DFT results

[PBEsol on HSE06 geometries] GaN, cadmium–iron defect pair (Cd_Ga–Fe_Ga), charge 0, spin 2, about C1 symmetry, nucleus: Ga with 4 N at 1.93 to 1.99 Å, 3.17 Å from the atom with the most spin (remark: the isotropic part lacks core polarization): ⁶⁹Ga isotropic hyperfine coupling = 10.4 MHz, anisotropic part (A∥ − a_iso)/2 of the ⁶⁹Ga hyperfine interaction = 0.77 MHz
[HSE06 on r2SCAN geometries] amorphous oxide of Ga and Zn in the atomic ratio 2:1, Ga atom (bonded to 5 O at 1.86 to 2.09 Å), defect-free, melt-quenched sample 3 (remark: such values missed their lab check; a learned potential made the glass): C_Q (e²qQ/h) of ⁷¹Ga = -11.3 MHz
[r2SCAN meta-GGA] an O vacancy with added S near the interface of amorphous HfO2 on amorphous InGaZnO4, 0.0 Å into the amorphous HfO2 from interface 1 (remark: one site in one model; one charge is only metastable; the glass itself may hold the carrier; the passivant doesn't stay bonded at the defect; the defect moves or rebonds away from this site; includes a wider rearrangement of the stack; the same calculation in HSE06 missed its lab check): trap energy ET − EV for the +6/+5 transition, with respect to the a-InGaZnO4 valence band = 2.11 eV
[HSE06 hybrid DFT] monoclinic ZrO2, germanium–germanium defect pair (Ge_Zr–Ge_Zr), charge +1, spin 1/2, about Ci symmetry, nucleus: Zr with 7 O at 2.04 to 2.29 Å, 4.81 Å from the atom with the most spin, mean of 2 alike (remark: the isotropic part lacks core polarization): ⁹¹Zr dipolar hyperfine term T (A∥ = a_iso + 2T) = -0.02 MHz
[PBEsol on HSE06 geometries] hexagonal La2O3, aluminum–zirconium defect pair (Al_La–Zr_La), charge 0, spin 1/2, about Cs symmetry, nucleus: La with 7 O at 2.40 to 2.65 Å, 4.01 Å from the atom with the most spin, mean of 2 alike (remark: this charge is never the stable one): site spin magnetisation (Voronoi-cell integration) = 0.007 electrons
[r2SCAN+rVV10//rev-vdW-DF2] an adlayer of atomic P on Al-terminated NiAl(100), 1.0 nm² cell (remark: not checked against measurements): E_form per adsorbate (mean, 14.1 nm⁻², reference states PH3(g), H2(g)) = -0.60 eV
[r2SCAN molecular dynamics] AlSb (F-43m, #216), primary knock-on antimony atom, individual trajectory, 144-atom cell, T = 0 K, struck atom bound to 4 Al atoms and given 10.9 eV of kinetic energy, directed about 3° from [-1-1-1] and 3° from the direction of a bonding partner, Al atom 2.7 Å forward along the recoil axis at a lateral offset of 0.1 Å: excess potential energy over the defect-free crystal at t = 7.93 fs = 0.62 eV, excess potential energy over the defect-free crystal at t = 10.72 fs = 1.17 eV, excess potential energy over the defect-free crystal at t = 16.61 fs = 2.58 eV, excess potential energy over the defect-free crystal at t = 23.36 fs = 3.33 eV, excess potential energy over the defect-free crystal at t = 34.66 fs = 3.32 eV, excess potential energy over the defect-free crystal at t = 50.39 fs = 4.47 eV
[ωB97X-D3(BJ)] the product complex of the gas-phase ligand exchange MoH(O)2Cl + SiH4 → MoH2(O)2 + SiH3Cl, singlet: d(Si–Cl) for the bond formed by the reaction = 2.11 Å, Si-Cl Mayer bond order (bond formed by the reaction) = 0.93